DFT results

Q: What does PBE+D3(BJ) give for the neutral point defect Sᵢ in 2H-MoSSe [#186] (under +1.5% of biaxial strain in the (0001) plane, 24-atom cell)?
A: The maximum host-atom displacement is 1.064 Å.

Q: What does PBE+D3(BJ) give for the neutral point defect Cuᵢ in Pt₄SSe₃Te₄ [#156] (36-atom cell)?
A: The maximum host-atom displacement is 0.153 Å.

Task: estimate the GGA-PBEsol result for the neutral point defect Liᵢ in rutile-type SiO₂ (under +1.5% of biaxial strain in the (001) plane, 24-atom cell).
Answer: maximum host-atom displacement 0.164 Å

Task: estimate the GGA-PBE result for a neutral H interstitial in HfZrGe2O8 [I-4] (24-atom cell).
Answer: maximum host-atom displacement 0.270 Å

Q: What does GGA-PBE give for the neutral point defect V_Al (site 4 of 5) in Al₅N₂PAs₂ [#160] (30-atom cell)?
A: The maximum host-atom displacement is 0.387 Å.

Task: estimate the GGA-PBEsol result for the neutral point defect Tiᵢ in Ti₂BaAs₂O [#123] (24-atom cell).
Answer: maximum host-atom displacement 0.618 Å

Q: What does GGA-PBEsol give for a neutral O interstitial in α-PbO2-type GeO2 [Pbcn] (24-atom cell)?
A: The maximum host-atom displacement is 0.477 Å.

Q: What does GGA-PBEsol give for the neutral point defect Krᵢ in ZrO₂ [#68] (under +2% of biaxial strain in the (110) plane, 24-atom cell)?
A: The maximum host-atom displacement is 1.970 Å.